First-principles data

GGA-PBEsol run on W2Mo2Ge3Si5 (Pm), +2% uniaxial strain along [010] finished: cell parameter a = 4.579 angstrom, cell length b = 4.676 angstrom, lattice parameter c = 7.924 angstrom, ρ = 8.984 g/cm3, mean nearest-neighbor separation = 2.597 angstrom, minimum first-shell coordination distance d_min of W = 2.591 angstrom
rev-vdW-DF2 run on TaWTe4 (P-6m2) finished: mean density of states in a window of roughly ±0.2 eV centred on E_F = 0.554 states/eV per atom
PET-OMat-S (machine-learned potential) run on Cd2PCl (R3m), +1.6% biaxial strain in the (0001) plane finished: strain energy E_s = 4.181 meV atom⁻¹, average in-plane normal stress (+ tensile, − compressive) = 1.365 GPa
GGA-PBEsol run on Zn4Te3S (P-43m) finished: volume per atom = 26 Å³ per atom
GGA-PBEsol run on WMoS2Se2, sheet finished: E_vac − E_VBM = 5.5 eV
PBEsol0 run on CaCdAsI (P-6m2) finished: calculated band-gap energy = 0.4 eV
GGA-PBE run on Zn2PbSn (Pm), -2% biaxial strain in the (001) plane finished: d_max from Sn to its first coordination shell = 3.154 angstrom, lattice strain perpendicular to the (001) planes = 2.049 %
PET-OMat-S (machine-learned potential) run on TiSnS3Se, two-dimensional structure, +3% biaxial strain in its plane finished: strain energy E_s = 14.28 meV atom⁻¹, average in-plane stress (tensile positive) = 1.779 N/m
HSE run on 4H-silicon carbide (P63mc), started as P63mc (form 2) finished: calculated band-gap energy = 3.2 eV [expt.: band gap = 3.2 eV (4H, 300 K)]
HSE06@PBE run on Li6Cl5I (Cmmm) finished: calculated band-gap energy = 6.6 eV
r²SCAN run on TiZrS4 (P-3m1), +2.4% biaxial strain in the (0001) plane finished: calculated min. direct gap = 0.499 eV
rev-vdW-DF2 run on Zr4S3Se5 (P3m1), on the lattice of Pt4S3Se5 finished: mean nearest-neighbor separation = 2.554 angstrom, average nearest-neighbor distance at the 6-coordinate Zr site = 2.572 angstrom